First-principles data

r2SCAN run on Hf3Pd4Sb4 in I-42m finished: E_form = -0.75 eV per atom
r2SCAN+rVV10 run on Cs3AuO in #194 finished: E_form = -0.87 eV per atom
r2SCAN run on MgPd2Sb in #123 finished: E_form = -0.56 eV per atom
r2SCAN+rVV10 run on La4GaSbN in Cmcm finished: E_form = -1.07 eV per atom